DFT results

CdZnCl4, sheet, +2.4% biaxial strain in its plane; PBE; calculated smallest valence-to-conduction band gap at the same k-point 3.880 eV
ordered GaSb₀.₂₅As₀.₇₅ in P4̄3m, cubic; HSE06; calculated smallest valence-to-conduction band gap at the same k-point 0.828 eV [expt.: GaSb0.25As0.75 (alloy, F-43m): band gap = 1.08 eV (film, 300 K, photoemission)]